Simulation summary

When LaPS (space group Pnma) is calculated with PBE, the magnetic moment is 0.00 μB/atom.

When orthorhombic intermetallic MgNi₂Bi₄ (space group Fmmm, orthorhombic) is calculated with r²SCAN+rVV10, the magnetic moment is 0.00 μB/atom.

We ran r²SCAN+U on orthorhombic rubidium nickel oxide Rb₉Ni₈O₁₇ (space group Imm2, orthorhombic) and found that its magnetic moment is 0.26 μB/atom.

When monoclinic palladium tungsten oxide PdWO₄ (space group C2/c, monoclinic) is calculated with r2SCAN, the magnetic moment is 0.00 μB/atom.